Calculated properties

CsK2Co2F9 (P63/mmc) was studied in PBE+U, where its enthalpy of formation equals -2.61 eV/atom.

SrCaGa2H2F8 (I4/mmm) was studied in GGA-PBE, where its calculated direct band gap equals 4.613 eV.